DFT results

1. InGaZnO4 (amorphous, quench rate = 3 K/ps), 11 non-hydroxyl O atoms (those within 4 Å of the defect) at interstitial H (charge -1; as a hydroxyl; nearest metals Ga at 2.2 Å, In at 2.5 Å, Zn at 2.6 Å, Ga at 2.7 Å and Ga at 2.8 Å): DFT (r2SCAN) (remark: not checked against measurements; a learned potential made the glass; it may ionize in a larger cell; metals trap two of the electrons, and in HSE06 such forms are almost never as stable as charge +1; includes a lasting rearrangement of the glass; without the cell's charged background, about 0.2 eV higher per unit of positive charge) mean O 1s binding energy shift in the initial-state approximation, relative to the same atoms without the defect 0.04 eV